Computed values

cubic TiVF₆ [Fm3̄m], (210) face, F (out of TiVF₄) termination above a half layer of F, TiVF₃ (out of TiVF₄) and 2 F, from the bulk band edges | r2SCAN+U | E_vac − E_CBM 4.71 eV
CsOH·2H2O [Pca21], (010) surface, ending in O over H, from the bulk band edges | HSE | E_vac − E_CBM 0.36 eV
triclinic NaMo₆Cl₁₃ [P1̄], (001) face, Cl termination above Na, from the bulk band edges | HSE | E_vac − E_CBM 3.07 eV
La2HfO5 [Pnma], (001) surface, ending in O over La, from the bulk band edges | r²SCAN | E_vac − E_CBM 0.81 eV